Calculated properties

| Formula | Space group | Case | Method | Remark | Result |
|---|---|---|---|---|---|
| Ba5Sb2OSe | P4/mmm | - | MS-B86bl | - | directionally averaged hole effective mass (harmonic mean) 0.285 m0; median photon energy of the optical transitions 3.735 eV |
| Sc2CaTe4 | I422 | - | GGA-PBEsol | - | directionally averaged hole effective mass (harmonic mean) 0.634 m0 |
| ordered Sc0.25Ga0.5Al0.25N | Pm | +6.75% shear strain between [100] and [010] | GLLB-SC | doubtful | directionally averaged hole effective mass (harmonic mean) 0.812 m0 |
| ZnBa2O3 | Immm | +1% uniaxial strain along [100] | r²SCAN | doubtful | directionally averaged hole effective mass (harmonic mean) 1.617 m0 |
| ordered MgSe0.125Te0.875 | Pmm2 | +4.5% uniaxial strain along [010] | GGA-PBEsol | - | directionally averaged hole effective mass (harmonic mean) 0.418 m0; strain energy 6.272 meV/atom; uniaxial tensile stress (negative in compression) 1.355 GPa |
| ZnCa4O5 | I4 | - | LDA | doubtful | directionally averaged hole effective mass (harmonic mean) 1.950 m0 |
| Zn2Ba2AsSbF2 | P4mm | - | MGGAC | - | directionally averaged hole effective mass (harmonic mean) 0.396 m0 |
| K2NiF4-type calcium orthogermanate | I4/mmm | +0.75% biaxial strain in the (001) plane | TASK | - | directionally averaged hole effective mass (harmonic mean) 1.363 m0 |